First-principles data

| formula | space group | case | theory | remark | formation energy [eV] |
|---|---|---|---|---|---|
| Pt2SSe3 | - | neutral S on the Pt site (S_Pt) (next to 1 S and 5 Se) in a sheet, 24-atom cell, from the pure elements | HSE06 | - | 3.16 |
| Zn4Se3Te | Pmm2 | neutral Se vacancy (site 1 of 2), 32-atom cell, from the pure elements | rVV10 | - | 2.18 |
| CsBiO2 | C2/c | neutral O vacancy (V_O), 32-atom cell, from the pure elements | PBEsol | - | 3.15 |
| Sr2SnI6 | R-3m | neutral H at an interstitial site (H_i), 36-atom cell, from the pure elements | HSE06+D3(BJ) | doubtful: it includes the strain energy of another functional's geometry | 2.07 |
| Ba2BiNbO6 | R3 | neutral interstitial Nb (Nb_i), 30-atom cell, from the pure elements | r2SCAN | doubtful | -0.05 |
| TaIrCo6 | P4/mmm | neutral Ta-on-Ir antisite, 32-atom cell, from the pure elements | r2SCAN+rVV10 | doubtful: it includes the strain energy of another functional's geometry | -0.45 |
| TaFe4In | F-43m | neutral In on the Ta site (In_Ta), 24-atom cell, from the pure elements | PBEsol | - | 1.62 |
| strontium disulfide (SrS2) | C2/c | neutral interstitial S (S_i), 24-atom cell, Sr-rich | PET-OMat-S+D3(BJ) (machine-learned potential) | - | 3.20 |
| NaCdSb | P4/nmm | neutral Cd vacancy (V_Cd), 24-atom cell, from the pure elements | r2SCAN+D3(BJ) | doubtful: it includes the strain energy of another functional's geometry | 1.10 |
| Mg6RhAg2 | P-3m1 | neutral Rh on the Ag site (Rh_Ag), 36-atom cell, from the pure elements | PBEsol | - | -0.58 |
| Hf3Fe2Ni | P4/mmm | neutral Hf vacancy (V_Hf) (next to 8 Fe), 24-atom cell, from the pure elements | MACE-MPA-0 (machine-learned potential) | - | 3.42 |
| Nb5B2As | Fmmm | neutral B vacancy (V_B), 32-atom cell, from the pure elements | BEEF-vdW | doubtful: it includes the strain energy of another functional's geometry | 3.28 |